Simulation summary

1. Sr2CaHgHf2ZrTiO12 (P1), temperature: 300: hybrid DFT (HSE06) largest principal value of the lattice thermal conductivity tensor at 300 K (HSE06) 1.69 W m⁻¹ K⁻¹, average lattice thermal conductivity without isotope scattering at 300 K from the Boltzmann transport equation using HSE06 1.51 W m⁻¹ K⁻¹, fraction of the scattering of heat-carrying phonons arising from four-phonon (4ph) processes in an HSE06 Boltzmann transport calculation at 300 K 16.1 %, HSE06 BTE mean free path Λ50 at 50% thermal conductivity accumulation at 300 K 5.6 nm, phonon thermal conductivity along a at 300 K from the BTE with HSE06 force constants 1.40 W m⁻¹ K⁻¹, κL along b at 300 K (BTE, HSE06) 1.44 W m⁻¹ K⁻¹
2. TlBaLaSi3O9 (P-1), temperature: 300: hybrid DFT (HSE06) largest principal value of the lattice thermal conductivity tensor at 300 K (HSE06) 0.86 W m⁻¹ K⁻¹, average lattice thermal conductivity without isotope scattering at 300 K from the Boltzmann transport equation using HSE06 0.76 W m⁻¹ K⁻¹, fraction of the scattering of heat-carrying phonons arising from four-phonon (4ph) processes in an HSE06 Boltzmann transport calculation at 300 K 16.7 %, HSE06 BTE mean free path Λ50 at 50% thermal conductivity accumulation at 300 K 1.7 nm, phonon thermal conductivity along a at 300 K from the BTE with HSE06 force constants 0.74 W m⁻¹ K⁻¹, κL along b at 300 K (BTE, HSE06) 0.72 W m⁻¹ K⁻¹
3. BaLa3LuSi3O13 (P63), temperature: 300: hybrid DFT (HSE06) largest principal value of the lattice thermal conductivity tensor at 300 K (HSE06) 2.35 W m⁻¹ K⁻¹, average lattice thermal conductivity without isotope scattering at 300 K from the Boltzmann transport equation using HSE06 2.21 W m⁻¹ K⁻¹, fraction of the scattering of heat-carrying phonons arising from four-phonon (4ph) processes in an HSE06 Boltzmann transport calculation at 300 K 9.3 %, HSE06 BTE mean free path Λ50 at 50% thermal conductivity accumulation at 300 K 37.5 nm, phonon thermal conductivity along a at 300 K from the BTE with HSE06 force constants 2.13 W m⁻¹ K⁻¹, κL along b at 300 K (BTE, HSE06) 2.13 W m⁻¹ K⁻¹